Simulation summary

We ran rev-vdW-DF2 on subsurface interstitial H under the Al/Ir-terminated IrAl(110) surface (the most weakly bound atom of an adsorbed layer of 9.8 H atoms/nm² (5 per cell), with the others left on the surface, most stable site 2.15 to 4.3 Å deep) and found that its frequency ν of the softest of the three localized H modes with the host held fixed is 760 cm-1, its median of the three hydrogen vibration frequencies in the rigid-lattice approximation is 932 cm-1 and its wavenumber ν̃ of the highest of three localised hydrogen vibrations in a static lattice is 1911 cm-1.
When atomic hydrogen on Mo(110) (most favorable site of the most weakly adsorbed atom at a surface coverage of 14.3 H atoms per nm² (8 per supercell), the rest left on the surface) is calculated with rev-vdW-DF2, the frequency ν of the softest of the three localized H modes with the host held fixed is 797 cm-1, the median of the three hydrogen vibration frequencies in the rigid-lattice approximation is 823 cm-1 and the wavenumber ν̃ of the highest of three localised hydrogen vibrations in a static lattice is 1240 cm-1.
When the TS for H penetration into the Al/Ni-terminated NiAl(110) surface (θ_H = 1.4 atoms/nm², between the lowest energy minima in the depth ranges 0–2.15 Å and 2.15–4.3 Å) is calculated with rev-vdW-DF2, the vibrational wavenumber of H in the frozen host (lower of two modes normal to the path) is 1460 cm-1 and the upper transverse-mode frequency of hydrogen in the rigid-lattice approximation is 1529 cm-1.
When atomic H on the stepped Ru(10-15) surface (H areal density 1.0 nm⁻², minimum-energy site) is calculated with rev-vdW-DF2, the frequency ν of the softest of the three localized H modes with the host held fixed is 352 cm-1, the median of the three hydrogen vibration frequencies in the rigid-lattice approximation is 1054 cm-1 and the wavenumber ν̃ of the highest of three localised hydrogen vibrations in a static lattice is 1298 cm-1.
We ran rev-vdW-DF2 on interstitial H in the subsurface of Si-terminated tetragonal MoSi₂(112) (1.2 H atoms/nm², lowest-energy site 2.15–4.3 Å below the surface) and found that its frequency ν of the softest of the three localized H modes with the host held fixed is 936 cm-1, its median of the three hydrogen vibration frequencies in the rigid-lattice approximation is 1006 cm-1 and its wavenumber ν̃ of the highest of three localised hydrogen vibrations in a static lattice is 1334 cm-1.
When the transition state for diffusion of H into the Ni-terminated δ-Ni2Si(100) surface (axes b < a < c, 1.9 H atoms/nm², between its most stable site on the surface and that up to 2.15 Å deep) is calculated with rev-vdW-DF2, the vibrational wavenumber of H in the frozen host (lower of two modes normal to the path) is 1031 cm-1 and the upper transverse-mode frequency of hydrogen in the rigid-lattice approximation is 1094 cm-1.
When subsurface hydrogen occupying an interstitial position in Si-terminated C54-type TiSi₂(111) (axes a < b < c, 1.5 H atoms/nm², most stable site up to 2.15 Å deep) is calculated with rev-vdW-DF2 (remark: the clean surface is partly reconstructed), the frequency ν of the softest of the three localized H modes with the host held fixed is 557 cm-1, the median of the three hydrogen vibration frequencies in the rigid-lattice approximation is 1061 cm-1 and the wavenumber ν̃ of the highest of three localised hydrogen vibrations in a static lattice is 1492 cm-1.
When an extra H atom in amorphous W2N (in one cell, at the most stable site, with nearby atoms W 1.94, W 1.96, W 1.98 Å away) is calculated with r²SCAN (remark: a learned potential made the glass), the frequency of the lowest of three localized H vibrations with the host held fixed is 857 cm-1, the H local vibrational mode (LVM) frequency (middle of three, fixed host) is 1068 cm-1 and the wavenumber of the highest of three localised hydrogen modes in a rigid host is 1220 cm-1.
When hydrogen interstitial in the subsurface region of CoSi₂(111) (Si-terminated) (2.0 H atoms/nm², lowest-energy site 2.58–5.16 Å below the surface) is calculated with rev-vdW-DF2, the frequency ν of the softest of the three localized H modes with the host held fixed is 588 cm-1, the median of the three hydrogen vibration frequencies in the rigid-lattice approximation is 604 cm-1 and the wavenumber ν̃ of the highest of three localised hydrogen vibrations in a static lattice is 2016 cm-1.
When the transition state for diffusion of H into the stepped Ir(211) surface (θ_H = 1.4 atoms/nm², between the lowest energy minima in the depth ranges 0–2.15 Å and 2.15–4.3 Å) is calculated with rev-vdW-DF2, the vibrational wavenumber of H in the frozen host (lower of two modes normal to the path) is 1532 cm-1 and the upper transverse-mode frequency of hydrogen in the rigid-lattice approximation is 1602 cm-1.
We ran r²SCAN on a single H atom inserted into amorphous Mo₂C (in one cell, at the most stable site, with nearby atoms Mo 1.97, Mo 2.01, Mo 2.07, Mo 2.07, Mo 2.08, Mo 2.14 Å away) (remark: a learned potential made the glass) and found that its frequency of the lowest of three localized H vibrations with the host held fixed is 742 cm-1, its H local vibrational mode (LVM) frequency (middle of three, fixed host) is 905 cm-1 and its wavenumber of the highest of three localised hydrogen modes in a rigid host is 1240 cm-1.
When a single H atom inserted into amorphous Ta₅₀N₃₂O₁₈ (single supercell, lowest-energy position, d(Ta) = 2.00, 2.03, 2.03 Å) is calculated with r²SCAN (remark: a learned potential made the glass), the frequency of the lowest of three localized H vibrations with the host held fixed is 830 cm-1, the H local vibrational mode (LVM) frequency (middle of three, fixed host) is 1216 cm-1 and the wavenumber of the highest of three localised hydrogen modes in a rigid host is 1390 cm-1.